Formula; Case; Functional; Remark; Result
C-for-Si substitution at the CSL interface of tetragonal MoSi₂(110) and TiN(111) (N-terminated); one solute atom per 0.71 nm², matched at 4:9 surface cells, rotated by 0.1°, TiN strained by 0.9% and 0.6%; PBEsol; "not checked against measurements; an idealized interface, with no sites tried inside the TiN"; min E_seg vs. substitutional solute in bulk MoSi₂ (E_seg < 0: segregation favored) -1.76 eV
substitutional Cu on Si sites at the (114)[11̄0] symmetric tilt grain boundary of C11b-MoSi₂; one solute atom per 0.81 nm²; RPBE; not checked against measurements; min E_seg vs. substitutional solute in bulk MoSi₂ (E_seg < 0: segregation favored) -1.16 eV
Cl_Mo substitutional defect at the coincidence-site interface of tetragonal-phase MoSi₂(110) and N-terminated WC-structured TaN(0001); substituting on the most open Mo site, one solute atom per 0.71 nm², matched at 4:9 surface cells, rotated by 0.1°, TaN strained by 2.8% and 2.5%; r2SCAN; "not checked against measurements; an idealized interface, with no sites tried inside the TaN; the solute relaxes over 1 Å off that site"; E_seg relative to a substitutional site in bulk MoSi₂ (negative if bound) -4.06 eV